{"formula": "NiSbTe3", "sg": "C2/m", "xc": "r2SCAN+rVV10", "electric field gradient (EFG) V_zz at nickel nuclei [×10²¹ V/m²]": 0.73, "EFG asymmetry parameter η at the Ni site": 0.66, "Ni quadrupolar coupling magnitude [MHz]": 2.87, "highest zero-field quadrupole resonance frequency of the Ni nuclei [MHz]": 1.53, "electric field gradient (EFG) V_zz at antimony nuclei [×10²¹ V/m²]": -11.5, "EFG asymmetry parameter η at the Sb site": 0.57}
{"formula": "Ga2SeS2", "sg": "Cc", "xc": "r²SCAN", "shear modulus μ [GPa]": 26.0, "Young's modulus of elasticity [GPa]": 63.1, "Poisson ratio": 0.21, "density [g cm⁻³]": 4.07, "B [GPa]": 35.5, "universal anisotropy index A^U": 0.46}
{"formula": "In2Pd3Sr", "sg": "P6/mmm", "xc": "r²SCAN", "4d-projected local density of states at the Fermi level per eV per strontium atom": 0.15, "4d-projected local density of states at the Fermi level per eV per palladium atom": 0.12, "5s-projected local density of states at the Fermi level per eV per indium atom": 0.041, "5p-projected local density of states at the Fermi level per eV per indium atom": 0.31}
{"formula": "HfBa2Te4", "sg": "P2_1/m", "xc": "r2SCAN+rVV10 shifted to the HSE06 gap", "refractive index at 589 nm at 3° to the c axis": 2.84, "refractive index at 589 nm nearly parallel to a*": 2.89, "real part of the refractive index for E ∥ b at 589 nm": 2.97}